Calculated properties

Calculations on a 2D sheet of Al4Ga2Se5S with PET-MAD-S 1.6+D3(BJ) (machine-learned potential) (remark: doubtful: the cell and its end members may not have kept one structure) yield a ΔE_mix vs. isostructural 2D Al6Se5S and 2D Ga6Se5S of -10.87 meV atom⁻¹.